Calculated properties

Compound; Symmetry; Case; Functional; Remark; Calculated bandgap energy [eV]; experimental value
LiInSi₂O₆ pyroxene (001) surface; -; 7.6 Å film; HSE12; -; 3.8; -
Al6Sb5As; P-62m; -; HSE06; -; 0.0; -
BaBi₂O₆ (101̄1) surface; P3̄1m, no. 162; 3.7 Å film; PBEsol; -; 1.1; bulk BaBi2O6 (P-31m): optical gap 2.6 eV (diffuse reflectance)
LiSrBi (100) surface; Pnma, no. 62; 8.1 Å film; HSEsol; doubtful: the cells may differ in a second way, such as a distortion that only some of them made, so their differences needn't come from the stated change; 0.9; -
Ir₃Rh₅ (110) surface; P4/mmm, no. 123; 5.7 Å film; HISS; -; 0.0; -
ErV₂Ga₄ (101) surface; I4/mmm, no. 139; 4.0 Å film; r2SCAN; -; 0.0; -
MgRhCuSn; F-43m; (110) surface, 6.7 Å film; HSE06; -; 0.0; -
CaZnPH; R3̄m, no. 166; -; HSE12; -; 1.8; -